DFT results

Compound	Symmetry	System	Method	Remark	Result
InGaZnO4	P2/m	Re on Ga's site, Ga and Zn ordered in rows, charge +3, spin 1/2, about Cs symmetry, nucleus: O with 1 Re at 1.79 Å, 1 Ga at 2.07 Å and 1 Zn at 2.22 Å, 1.79 Å from the atom with the most spin, mean of 2 alike	PBEsol on HSE06 geometries	-	isotropic ¹⁷O hyperfine coupling a -2.41 MHz; axial ¹⁷O hyperfine coupling b (A∥ = a + 2b) -5.41 MHz; quadrupole coupling eQVzz/h of ¹⁷O 3.08 MHz; net spin on the atom (in its Voronoi cell) 0.032 electrons
alpha-quartz SiO2	-	Li in an interstitial position, charge 0, spin 1/2, about C1 symmetry, nucleus: O with 2 Si at 1.60 to 1.76 Å and 1 Li at 1.82 Å, 1.76 Å from the atom with the most spin	HSE	this charge is never the stable one; its structure isn't quite that of the measured centre	isotropic ¹⁷O hyperfine coupling a -176 MHz; axial ¹⁷O hyperfine coupling b (A∥ = a + 2b) -14.1 MHz; quadrupole coupling eQVzz/h of ¹⁷O -4.50 MHz; field-gradient asymmetry η 0.54; net spin on the atom (in its Voronoi cell) 0.122 electrons; net s spin on the atom (in its PAW sphere) 0.018 electrons
monoclinic HfO2	P21/c	W in an interstitial position, charge +3, spin 1/2, about C1 symmetry, nucleus: O with 1 W at 2.05 Å and 3 Hf at 2.17 to 2.19 Å, 2.05 Å from the atom with the most spin	r2SCAN on HSE06 geometries	in a test radical the isotropic part was over 25% off the all-electron value	isotropic ¹⁷O hyperfine coupling a -5.58 MHz; axial ¹⁷O hyperfine coupling b (A∥ = a + 2b) -7.52 MHz
hafnon (HfSiO4)	-	Si-on-Hf antisite, charge +2, spin 1, about C1 symmetry, nucleus: O with 1 Si at 1.67 Å and 1 Hf at 2.15 Å, 2.85 Å from the atom with the most spin	HSE	a lower, rearranged state exists	isotropic ¹⁷O hyperfine coupling a -24.5 MHz; axial ¹⁷O hyperfine coupling b (A∥ = a + 2b) -57.7 MHz; quadrupole coupling eQVzz/h of ¹⁷O -12.5 MHz; field-gradient asymmetry η 0.65; net spin on the atom (in its Voronoi cell) 0.746 electrons; net s spin on the atom (in its PAW sphere) 0.012 electrons